DFT results

tetragonal MnCuAs [P4/nmm], (111) surface by DFT (r2SCAN) → surface energy γ 0.66 J/m2